{"formula": "bare MgO(100) modified by 2:1 F-for-O replacement (5.7/nm²)", "case": "recoil ejection of Mg from the surface, kick along the outward normal to Mg, 3 Mg-O and 2 Mg-F bonds to the surface, 2.27 Å below the highest atom, 1.41 nm² cell at 0 K, one trajectory at 13.92 eV recoil", "xc": "r2SCAN molecular dynamics", "kinetic energy of the Mg along the normal (at 51.69 fs) [eV]": 2.05, "kinetic energy of the Mg along the normal (at 65.86 fs) [eV]": 1.39, "kinetic energy of the Mg along the normal (at 82.29 fs) [eV]": 1.09, "kinetic energy of the Mg along the normal (at 100 fs) [eV]": 0.95, "kinetic energy of the Mg along the normal (at 118 fs) [eV]": 0.85}